DFT results

Zn4GaSn (space group Pmmm)
functional: PBEsol
K0: 70 GPa

ZrPtO4 (space group I41md)
functional: PBEsol
K0: 228 GPa

Sc6TaSbO2 (space group Fm-3m)
functional: PBEsol
K0: 114 GPa

BeAg2SnTe2Se2 (space group C2)
functional: MACE-MPA-0 (machine-learned potential)
K0: 43 GPa

WSi5C6 (space group P3m1)
functional: PET-OMAD-S (machine-learned potential)
K0: 218 GPa

Pb2BiNbO6 (space group C2/m)
functional: MACE-MPA-0 (machine-learned potential)
K0: 116 GPa

Zn2SnSe4 (space group I-42m)
functional: PET-OMat-S (machine-learned potential)
K0: 30 GPa

Rb5AuO2Te (space group P4/mmm)
functional: PET-OMAD-S (machine-learned potential)
K0: 22 GPa

MgPtCuIn (space group F-43m)
functional: PBEsol
K0: 123 GPa

Ta2NbAu6 (space group R-3m)
functional: PET-MAD-S 1.6 (machine-learned potential)
K0: 181 GPa

ordered Sr0.75Ca0.25S (space group P4/mmm)
functional: MACE-MPA-0+D3(BJ) (machine-learned potential)
K0: 56 GPa

ZrHf2S2Se4 (space group P3m1)
functional: PET-OMat-S+D3(BJ) (machine-learned potential)
K0: 41 GPa

ScRhFeCd (space group F-43m)
functional: LDA
K0: 154 GPa

Al2BNP2 (space group Cm)
functional: PET-MAD-S 1.6 (machine-learned potential)
K0: 127 GPa

ordered HfS1.5Te0.5 (space group P3m1)
functional: rVV10
K0: 36 GPa

TaNi5 (space group Cmmm)
functional: MACE-MPA-0 (machine-learned potential)
K0: 212 GPa